Q: What does DFT (PBEsol) give for Ba2SrCaZr4O12 (I4/mmm) (remark: doubtful: the cell and its end members may not have kept one structure)?
A: The formation energy referenced to the P4/mmm phases of BaSrZr2O6 and BaCaZr2O6 is 0.316 meV atom⁻¹.